Computed values

Crystal & Space group & System & Functional & Remark & Result \\
\hline
alpha-quartz germanium dioxide & - & Au hopping between interstitial positions, path: the lowest for long-range travel along one line, charge +1 & r2SCAN & a rival form or path lies close; not checked against measurements & volume of migration, defined as +∂E$_m$/∂p 4.2 Å^3; strain derivative of the migration barrier for biaxial strain in the (001) plane (tensile positive) -23 meV/%; smallest signed change in migration barrier per unit tensile strain over all orientations, uniaxial stress along [100] -52 meV/%; maximum strain derivative of the migration barrier over orientations, uniaxial stress along [100] (tensile strain positive) 30 meV/% \\
zinc-blende GaP & F-43m & Sn migration by the interstitial mechanism, path: the lowest for long-range travel, charge +2 & PBEsol & a rival form or path lies close; not checked against measurements & volume of migration, defined as +∂E$_m$/∂p -1.6 Å^3; lowest slope of migration energy vs. tensile biaxial strain in the (001) plane among hop orientations -13 meV/%; highest slope of migration energy vs. tensile biaxial strain in the (001) plane among hop orientations 54 meV/%; smallest signed change in migration barrier per unit tensile strain over all orientations, uniaxial stress along [110] -22 meV/%; maximum strain derivative of the migration barrier over orientations, uniaxial stress along [110] (tensile strain positive) 44 meV/% \\
rhombohedral LaAlO3 & R-3c & He migration by the interstitial mechanism, path: the lowest for long-range travel, charge 0 & PBEsol & rough, as the host's stress is far from linear; depends on the cell's size; not checked against measurements & volume of migration, defined as +∂E$_m$/∂p 1.8 Å^3; strain derivative of the migration barrier for biaxial strain in the (001) plane (tensile positive) -160 meV/%; smallest signed change in migration barrier per unit tensile strain over all orientations, uniaxial stress along [100] -173 meV/%; maximum strain derivative of the migration barrier over orientations, uniaxial stress along [100] (tensile strain positive) 55 meV/% \\
fluorite calcium fluoride & - & In hopping between interstitial positions, path: the lowest for long-range travel, charge +1 & r2SCAN & depends on the cell's size; a rival form or path lies close; not checked against measurements & volume of migration, defined as +∂E$_m$/∂p -0.4 Å^3; lowest slope of migration energy vs. tensile biaxial strain in the (001) plane among hop orientations -44 meV/%; highest slope of migration energy vs. tensile biaxial strain in the (001) plane among hop orientations 29 meV/%; smallest signed change in migration barrier per unit tensile strain over all orientations, uniaxial stress along [110] -123 meV/%; maximum strain derivative of the migration barrier over orientations, uniaxial stress along [110] (tensile strain positive) 100 meV/% \\
bixbyite yttrium oxide & - & vacancy-mediated Fe diffusion on the Y sublattice, path: the lowest for long-range travel, charge -3 & HSE06 & a rival form or path lies close; not checked against measurements & volume of migration, defined as +∂E$_m$/∂p -3.3 Å^3 \\
sinoite (disilicon dinitride oxide) & - & Cr hopping between interstitial positions, path: the lowest for long-range travel along one line, charge +2 & HSE06 & a rival form or path lies close; not checked against measurements & volume of migration, defined as +∂E$_m$/∂p -0.2 Å^3 \\
CuAu-I ordered InGaAs2 & P-4m2 & Pt migration by the interstitial mechanism, an ordered alloy, path: the lowest for long-range travel, charge 0 & r2SCAN & a rival form or path lies close; not checked against measurements & volume of migration, defined as +∂E$_m$/∂p -0.8 Å^3; strain derivative of the migration barrier for biaxial strain in the (001) plane (tensile positive) 13 meV/%; minimum strain derivative of the migration barrier over orientations, for tensile strain under uniaxial stress along [100] of the tetragonal cell -31 meV/%; max. dE_m/dε over orientations (uniaxial stress ∥ [100], tetragonal cell, tensile ε > 0) 43 meV/% \\
cuprite (cuprous oxide) & - & Pd hopping between interstitial positions, path: the lowest for long-range travel, charge 0 & r2SCAN & a rival form or path lies close; not checked against measurements & volume of migration, defined as +∂E$_m$/∂p -0.9 Å^3; lowest slope of migration energy vs. tensile biaxial strain in the (001) plane among hop orientations -61 meV/%; highest slope of migration energy vs. tensile biaxial strain in the (001) plane among hop orientations 35 meV/%; smallest signed change in migration barrier per unit tensile strain over all orientations, uniaxial stress along [110] -71 meV/%; maximum strain derivative of the migration barrier over orientations, uniaxial stress along [110] (tensile strain positive) 46 meV/% \\